Task: estimate the DFT-r2SCAN result for Cu₂Ga₂S₃Se (space group #5).
Answer: average partial charge on copper by Bader partitioning 0.51 e, average partial charge on gallium by Bader partitioning 1.24 e, average partial charge on selenium by Bader partitioning -0.75 e and average partial charge on sulfur by Bader partitioning -0.91 e

Task: estimate the DFT-r2SCAN result for Al₂Au₅Cd (space group #71).
Answer: average partial charge on gold by Bader partitioning -0.91 e, average partial charge on cadmium by Bader partitioning 0.58 e and average partial charge on aluminum by Bader partitioning 1.99 e

Task: estimate the DFT-r2SCAN result for HfRh₂Zr (space group #38).
Answer: average partial charge on hafnium by Bader partitioning 1.60 e, average partial charge on zirconium by Bader partitioning 1.59 e and average partial charge on rhodium by Bader partitioning -1.60 e

Task: estimate the DFT-r2SCAN result for As₄Be₃K₂Si (space group #21).
Answer: average partial charge on potassium by Bader partitioning 0.80 e, average partial charge on beryllium by Bader partitioning 1.58 e, average partial charge on silicon by Bader partitioning 1.23 e and average partial charge on arsenic by Bader partitioning -1.89 e

Task: estimate the DFT-r2SCAN result for AgPdPtY (space group #47).
Answer: average partial charge on yttrium by Bader partitioning 1.77 e, average partial charge on palladium by Bader partitioning -0.54 e, average partial charge on platinum by Bader partitioning -1.05 e and average partial charge on silver by Bader partitioning -0.18 e

Task: estimate the r2SCAN+U result for F₆GaInTi (space group #5).
Answer: average partial charge on indium by Bader partitioning 0.91 e, average partial charge on gallium by Bader partitioning 0.89 e, average partial charge on titanium by Bader partitioning 2.58 e and average partial charge on fluorine by Bader partitioning -0.73 e

Q: What does DFT-r2SCAN give for Mg₃Mn₄S₈ (space group #12)?
A: The average partial charge on magnesium by Bader partitioning is 1.71 e, the average partial charge on manganese by Bader partitioning is 1.33 e and the average partial charge on sulfur by Bader partitioning is -1.30 e.

Q: What does DFT-r2SCAN give for Li₂Na₃O₅Sb (space group #12)?
A: The average partial charge on sodium by Bader partitioning is 0.85 e, the average partial charge on lithium by Bader partitioning is 0.90 e, the average partial charge on antimony by Bader partitioning is 2.98 e and the average partial charge on oxygen by Bader partitioning is -1.46 e.

Q: What does DFT-r2SCAN give for Hf₅Sn₃Zn (space group #193)?
A: The average partial charge on hafnium by Bader partitioning is 1.13 e, the average partial charge on zinc by Bader partitioning is -1.13 e and the average partial charge on tin by Bader partitioning is -1.51 e.

Task: estimate the r2SCAN+U+rVV10 result for C₆H₁₂N₂NiO₆ (space group #4).
Answer: average partial charge on nitrogen by Bader partitioning -1.17 e, average partial charge on hydrogen by Bader partitioning 0.28 e, average partial charge on nickel by Bader partitioning 1.29 e, average partial charge on carbon by Bader partitioning 0.86 e and average partial charge on oxygen by Bader partitioning -1.25 e

Task: estimate the DFT-r2SCAN result for LaPt2GeSi (space group P4/nmm).
Answer: average partial charge on lanthanum by Bader partitioning 1.65 e, average partial charge on platinum by Bader partitioning -1.33 e, average partial charge on germanium by Bader partitioning 0.23 e and average partial charge on silicon by Bader partitioning 0.79 e

Q: What does DFT-r2SCAN give for WRh5Zn4 (space group P4/mmm)?
A: The average partial charge on tungsten by Bader partitioning is 0.86 e, the average partial charge on rhodium by Bader partitioning is -0.53 e and the average partial charge on zinc by Bader partitioning is 0.45 e.

Q: What does DFT-r2SCAN give for LaPd4As3 (space group P4/mmm)?
A: The average partial charge on lanthanum by Bader partitioning is 1.61 e, the average partial charge on palladium by Bader partitioning is -0.18 e and the average partial charge on arsenic by Bader partitioning is -0.29 e.

Q: What does r2SCAN+rVV10 give for Y6SbTe5 (space group C2/m)?
A: The average partial charge on yttrium by Bader partitioning is 1.65 e, the average partial charge on antimony by Bader partitioning is -1.99 e and the average partial charge on tellurium by Bader partitioning is -1.58 e.

Task: estimate the r2SCAN+U result for BaFe₄O₁₁Ti₂ (space group #15).
Answer: average partial charge on barium by Bader partitioning 1.60 e, average partial charge on iron by Bader partitioning 1.92 e, average partial charge on titanium by Bader partitioning 2.33 e and average partial charge on oxygen by Bader partitioning -1.27 e

Task: estimate the DFT-r2SCAN result for NbNiRh (space group #38).
Answer: average partial charge on niobium by Bader partitioning 1.27 e, average partial charge on nickel by Bader partitioning -0.40 e and average partial charge on rhodium by Bader partitioning -0.86 e

Task: estimate the DFT-r2SCAN result for Ag₂I₄MoO₁₄ (space group #15).
Answer: average partial charge on silver by Bader partitioning 0.78 e, average partial charge on molybdenum by Bader partitioning 2.80 e, average partial charge on iodine by Bader partitioning 2.70 e and average partial charge on oxygen by Bader partitioning -1.08 e

Task: estimate the DFT-r2SCAN result for C₆Cs₂MnN₆Na (space group #14).
Answer: average partial charge on cesium by Bader partitioning 0.91 e, average partial charge on sodium by Bader partitioning 0.90 e, average partial charge on manganese by Bader partitioning 1.44 e, average partial charge on carbon by Bader partitioning 0.76 e and average partial charge on nitrogen by Bader partitioning -1.46 e

Q: What does DFT-r2SCAN give for Mn2Sb3 (space group R-3c)?
A: The average partial charge on manganese by Bader partitioning is 0.55 e and the average partial charge on antimony by Bader partitioning is -0.37 e.

Q: What does r2SCAN+U give for CuO₂Pt (space group #53)?
A: The average partial charge on copper by Bader partitioning is 1.14 e, the average partial charge on platinum by Bader partitioning is 0.86 e and the average partial charge on oxygen by Bader partitioning is -1.00 e.

Task: estimate the DFT-r2SCAN result for As₄CoRh₃ (space group #6).
Answer: average partial charge on cobalt by Bader partitioning 0.30 e, average partial charge on rhodium by Bader partitioning -0.11 e and average partial charge on arsenic by Bader partitioning 0.01 e

Q: What does DFT-r2SCAN give for HgZn2NpO6 (space group P-1)?
A: The average partial charge on mercury by Bader partitioning is 1.02 e, the average partial charge on zinc by Bader partitioning is 1.36 e, the average partial charge on neptunium by Bader partitioning is 2.86 e and the average partial charge on oxygen by Bader partitioning is -1.10 e.

Q: What does DFT-r2SCAN give for CdZn2(BO3)2 (space group P1)?
A: The average partial charge on cadmium by Bader partitioning is 1.37 e, the average partial charge on zinc by Bader partitioning is 1.37 e, the average partial charge on boron by Bader partitioning is 2.41 e and the average partial charge on oxygen by Bader partitioning is -1.49 e.

Task: estimate the DFT-r2SCAN result for Ba4N12Te (space group R-3).
Answer: average partial charge on barium by Bader partitioning 1.44 e, average partial charge on nitrogen by Bader partitioning -0.36 e and average partial charge on tellurium by Bader partitioning -1.44 e

Q: What does DFT-r2SCAN give for CoRuSnZn (space group #216)?
A: The average partial charge on cobalt by Bader partitioning is -0.07 e, the average partial charge on ruthenium by Bader partitioning is -0.77 e, the average partial charge on zinc by Bader partitioning is 0.36 e and the average partial charge on tin by Bader partitioning is 0.48 e.

Q: What does r2SCAN+rVV10 give for I₆NpRb₂ (space group #148)?
A: The average partial charge on rubidium by Bader partitioning is 0.86 e, the average partial charge on neptunium by Bader partitioning is 1.90 e and the average partial charge on iodine by Bader partitioning is -0.60 e.

Task: estimate the r2SCAN+rVV10 result for Cs2TlBr3 (space group C2/m).
Answer: average partial charge on cesium by Bader partitioning 0.83 e, average partial charge on thallium by Bader partitioning 0.68 e and average partial charge on bromine by Bader partitioning -0.78 e

Task: estimate the DFT-r2SCAN result for PaRu₃Sc₃ (space group #160).
Answer: average partial charge on protactinium by Bader partitioning 0.82 e, average partial charge on scandium by Bader partitioning 1.47 e and average partial charge on ruthenium by Bader partitioning -1.74 e

Q: What does DFT-r2SCAN give for Hf₂ScSn₂ (space group #127)?
A: The average partial charge on scandium by Bader partitioning is 1.38 e, the average partial charge on hafnium by Bader partitioning is 1.00 e and the average partial charge on tin by Bader partitioning is -1.70 e.

Q: What does DFT-r2SCAN give for Y2Ag3Zn (space group Fmmm)?
A: The average partial charge on yttrium by Bader partitioning is 1.65 e, the average partial charge on silver by Bader partitioning is -0.95 e and the average partial charge on zinc by Bader partitioning is -0.46 e.

Q: What does r2SCAN+rVV10 give for KMnP (space group #129)?
A: The average partial charge on potassium by Bader partitioning is 0.73 e, the average partial charge on manganese by Bader partitioning is 0.85 e and the average partial charge on phosphorus by Bader partitioning is -1.58 e.

Task: estimate the r2SCAN+rVV10 result for C₁₀H₁₁ClN₂OS (space group #2).
Answer: average partial charge on carbon by Bader partitioning 0.26 e, average partial charge on hydrogen by Bader partitioning 0.15 e, average partial charge on oxygen by Bader partitioning -1.23 e, average partial charge on nitrogen by Bader partitioning -1.33 e, average partial charge on sulfur by Bader partitioning -0.02 e and average partial charge on chlorine by Bader partitioning -0.31 e